Hf4ZrC2N3 in Imm2, no. 44, (001) plane strained biaxially by +1.5% | RPBE | density of states within about 0.2 eV of the Fermi level 0.242 states/eV per atom